We ran B1WC on Hg3Zn3Se4Te2 (Cm) (at 2 GPa) and found that its calculated smallest direct gap is 0.767 eV. We ran DFT (r2SCAN) on Ta₂VC (P6₃/mmc) and found that its lowest optical phonon at the zone centre (negative if imaginary) is -101.4 cm⁻¹. When Cu₅Sn₂ (P4/mmm) is calculated with WC (remark: doubtful: it includes the strain energy of another functional's geometry), the energy of formation is 0.16 eV per atom. We ran hybrid DFT (HSE06) on Mg₄ZnSn (P4/mmm) and found that its volume is 24.4 Å³ per atom. When ZrTaSi (Fmmm) is calculated with DFT-PBEsol, the density of states within about 0.2 eV of the Fermi level is 0.544 states/eV per atom, the shear modulus (Hill average) is 117.2 GPa, the Young's modulus (Hill average) is 287.8 GPa, the Drude plasma energy (mean over directions) is 3.990 eV, the resistivity times mean free path, ρλ (mean over directions) is 14.15 10⁻¹⁶ Ω m² and the energy relative to the P4/nmm structure is 30.40 meV/atom. When Cs₂AgRhCl₆ (P3̄m1) is calculated with DFT (r2SCAN), the static permittivity is 6.5. We ran r2SCAN+D3(BJ) on bromellite (BeO) (+1% biaxial strain in the (10-10) plane) and found that its energy relative to the unstrained cell is 1.900 meV/atom and its mean in-plane stress, positive in tension is 5.029 GPa. When Mo₂W₇ (P3̄m1) is calculated with PBEsol+DMFT, the calculated band gap is 0.00 eV. When Ge3Sn3S2Se4 (P-3m1) is calculated with DFT-PBEsol, the energy of formation is -0.33 eV per atom. We ran hybrid DFT (HSE06) on Cd₂HgZnTe₄ (Pmm2) and found that its volume is 33.7 Å³ per atom. When V2CGe (P63/mmc) is calculated with WC, the density of states within about 0.2 eV of the Fermi level is 0.671 states/eV per atom. We ran PBEsol+U on Ag₂ZnSiSTe₃ (Cm) and found that its volume is 26.5 Å³ per atom.